First-principles data

gas-phase reaction between HfF₄ and SiCl₂ yielding the insertion product Hf(SiCl₂F)F₃; ωB97X-D3(BJ); Hf-F distance (broken bond, in the product) 3.84 Å; Hf-F Mayer bond order (broken bond, in the product) 0.00; Hf-Si distance (new bond in the product) 2.68 Å; Hf-Si Mayer bond order (new bond in the product) 0.77; Si-F distance (new bond in the product) 1.59 Å; Si-F Mayer bond order (new bond in the product) 1.17